Sc4Ni6SiGe (P-3m1) was studied in DFT-HSE06, where its density of states within about 0.4 eV of the Fermi level equals 0.343 states/eV per atom.